First-principles data

ScAlNb2O8 in Cm, #8, cell parameters taken from LuAlNb2O8 | rSCAN (remark: doubtful) | harmonic mean of the directional hole effective masses 5.024 m0
GaAl2N2As in I-4m2 | PET-OMAD-S (machine-learned potential) | atomic volume 14.1 Å3/atom